Calculated properties

DFT (r2SCAN) run on PdPtH₆ (No. 148) finished: formation energy from the elements = 0.07 eV atom⁻¹